DFT results

| formula | space group | case | method | remark | result |
|---|---|---|---|---|---|
| Sc2GaAlN4 | P2/m | under uniaxial strain of +2% in the [100] direction | r2SCAN meta-GGA | - | strain-induced change in total energy 4.075 meV atom⁻¹; uniaxial tensile stress (negative in compression) 6.453 GPa |
| MgNi3Ag2 | P-3m1 | - | EAM (force field) | - | elastic constant C11 178.9 GPa; elastic constant C12 93.41 GPa; elastic constant C13 59.54 GPa; elastic constant C33 127.2 GPa; elastic constant C44 14.58 GPa |
| Pb2SiGe3 | Cm | constrained to the Sn2SiGe3 lattice | PBEsol+SOC | - | mean density of states in a window of roughly ±0.2 eV centred on E_F 0.093 states/eV per atom |
| Tl3OI | Pm-3m | - | r2SCAN meta-GGA | without LO-TO splitting | top zone-centre optical mode 50 cm⁻¹ |
| ScSnTe | P4/nmm | 4 GPa | r2SCAN meta-GGA | without LO-TO splitting | top zone-centre optical mode 209 cm⁻¹ |
| WTiO4 | Imm2 | - | HSE06 hybrid DFT | - | calculated bandgap 0.00 eV |
| LaEu3Po4 | Pm-3m | - | DFT (PBEsol) | - | mass density 8.468 g/cm^3; avg. NN distance r_NN 3.273 Å; length of lattice vector a 6.547 Å; mean interatomic distance between europium and its 6 nearest neighbouring atoms 3.273 Å; mean interatomic distance between lanthanum and its 6 nearest neighbouring atoms 3.273 Å |
| SiSbH | P3m1 | - | PBEsol+D3(BJ) | doubtful: it relaxed to a cell whose proportions differ from the given one's by over 8% | calculated bandgap 0.97 eV |